Computed values

Ga3AlP2As2 (P-4m2), Zn substituting for Al, 1 in 4 by HSE06 (remark: doubtful: it includes the strain energy of another functional's geometry) => ΔE$_{sub}$ 1.7 eV
Zn$_2$SiO$_4$-V (Imma), cobalt atom occupying a zinc lattice site (site 2 of 3), on 1 of 8 sublattice sites by LDA (remark: doubtful: it includes the strain energy of another functional's geometry) => ΔE$_{sub}$ 2.2 eV
C14 Laves phase BaMg$_2$, calcium atom occupying a barium lattice site, on 1 of 12 sublattice sites by optB88-vdW (remark: doubtful: it includes the strain energy of another functional's geometry) => ΔE$_{sub}$ 0.2 eV
C15 NbCr$_2$ (Fd$\bar{3}$m), gold atom occupying a niobium lattice site, on 1 of 8 sublattice sites by MACE-MPA-0 (machine-learned potential) => ΔE$_{sub}$ 0.6 eV
1T-PtS$_2$, iron atom occupying a platinum lattice site, on 1 of 9 sublattice sites by rVV10 => ΔE$_{sub}$ 0.3 eV
layered LiRhO$_2$, magnesium atom occupying a lithium lattice site, on 1 of 13 sublattice sites by r²SCAN+rVV10 => ΔE$_{sub}$ 0.3 eV
monoclinic La$_3$NTe$_3$ (C2/m), phosphorus atom occupying a nitrogen lattice site, on 1 of 4 sublattice sites by HSE06 (remark: doubtful: it includes the strain energy of another functional's geometry) => ΔE$_{sub}$ 1.9 eV
monoclinic Al$_7$PAs$_6$ (Cm), antimony atom occupying a phosphorus lattice site, on 1 of 5 sublattice sites by r2SCAN => ΔE$_{sub}$ 1.2 eV
tetragonal Pt$_3$Al (P4/mbm), sodium atom occupying a platinum lattice site (site 3 of 3), on 1 of 24 sublattice sites by r²SCAN+D3(BJ) (remark: doubtful: a label or description may not fit the structure that was computed) => ΔE$_{sub}$ 0.9 eV
tetragonal Hf$_3$Si$_2$ (P4/mbm), ruthenium atom occupying a hafnium lattice site (4-fold site), on 1 of 24 sublattice sites by PBEsol => ΔE$_{sub}$ 0.4 eV
Bi2Sb2S3Te3, Zr substituting for Bi in a sheet, 1 in 4 by r²SCAN+rVV10 (remark: doubtful: it includes the strain energy of another functional's geometry) => ΔE$_{sub}$ -2.7 eV
rhombohedral InSbSe$_2$ (R$\bar{3}$m), phosphorus atom occupying a selenium lattice site, on 1 of 14 sublattice sites by PBEsol => ΔE$_{sub}$ 0.7 eV
triclinic Y$_2$ZnSn (P$\bar{1}$), arsenic atom occupying a tin lattice site, on 1 of 8 sublattice sites by BEEF-vdW (remark: doubtful: it includes the strain energy of another functional's geometry) => ΔE$_{sub}$ -1.0 eV
Sc6Ge2PS3 (P-1), Se substituting for S (site 1 of 2), 1 in 9 by r²SCAN+rVV10 => ΔE$_{sub}$ 0.6 eV
tetragonal TaNi$_9$Zn$_2$ (P4/mmm), magnesium atom occupying a zinc lattice site, on 1 of 8 sublattice sites by SOGGA (remark: doubtful: it includes the strain energy of another functional's geometry) => ΔE$_{sub}$ 0.4 eV
tetragonal Ga$_2$S$_2$Te (I4$_1$md), sodium atom occupying a gallium lattice site, on 1 of 16 sublattice sites by r²SCAN+D3(BJ)-ATM (remark: doubtful: it includes the strain energy of another functional's geometry) => ΔE$_{sub}$ 1.0 eV